Calculated properties

Compound & Space group & Case & Method & Remark & Result \\
\hline
AuCoIn$_3$ & #156 & - & PET-OMat-S (machine-learned potential) & - & minimum optical phonon frequency ω$_{min}$ at the Γ point (imaginary modes negative) 58.39 cm-1 \\
FePd$_3$ & #194 & neutral B$_\text{i}$, calculated in a cell of 24 atoms & HISS & doubtful: the cells may be in different spin or electronic states, so their differences needn't come from the stated change & density of electronic states g(E) within roughly 0.4 eV on either side of the Fermi level 0.287 states/eV per atom; spin polarization near the Fermi level -23.07 %; net μ$_{spin}$ per cell 23.05 μB; largest local spin magnetic moment μ$_{spin}$ 3.642 μB \\
Al$_2$Co$_3$Nb$_4$Ni$_3$ & #6 & - & MACE-MPA-0 (machine-learned potential) & - & Debye temperature (elastic) 424.4 K \\
rutile TiO2 & P42/mnm & Co substituting for Ti, 1 in 16 & DFT-HSE06 & - & theoretical HOMO-LUMO gap 1.079 eV; net μ$_{spin}$ per cell 1 μB; largest local spin magnetic moment μ$_{spin}$ 1.276 μB \\
AgAuCoSn$_2$ & #156 & neutral V$_\text{Co}$, calculated in a cell of 30 atoms & DFT-HSE06 & - & density of electronic states g(E) within roughly 0.4 eV on either side of the Fermi level 0.324 states/eV per atom; spin polarization near the Fermi level -7.08 %; largest local spin magnetic moment μ$_{spin}$ 1.670 μB \\
AsP$_3$Te$_6$ & #8 & - & vdW-DF3-opt1 & - & alloy formation enthalpy from the R$\bar{3}$m parent compounds As$_2$Te$_3$ and P$_2$Te$_3$ 3.177 meV atom⁻¹ \\
Fe2Co3 & - & (0001) film, about 10 Å thick ({111} on the underlying cubic axes), with Mn for the outermost Fe & DFT-PBEsol & doubtful & E$_{vac}$ − E$_F$ 5.42 eV \\
CoC14N2H18O5 & Pm & F substituting for O (site 1 of 5), 1 in 5 & DFT-r2SCAN & - & net μ$_{spin}$ per cell 2 μB; largest local spin magnetic moment μ$_{spin}$ 2.412 μB \\